First-principles data

1. ZrGe (zirconium monogermanide) (Pnma), (210) slab: DFT (r2SCAN) r2SCAN E$_{ads}$(H$_2$, molecular) -0.33 eV